First-principles data

According to HSE, O-site N with added H close to the a-HfO2/a-In2O3 interface (a-In2O3 side of interface 1, d = 0.6 Å) (remark: one site in one model; includes a wider rearrangement of the stack; a lower state of another sort isn't counted; the passivant doesn't stay bonded at the defect; an unsure charge correction; its depth differs with its charge; not checked against measurements) has a binding energy (positive if bound) relative to interstitial H 4.9 Å into the amorphous In2O3 (Fermi level at the VBM of amorphous In2O3) of -0.44 eV and a binding energy (positive if bound) relative to interstitial H 4.9 Å into the amorphous In2O3 (Fermi level at mid-gap of amorphous In2O3) of -0.44 eV.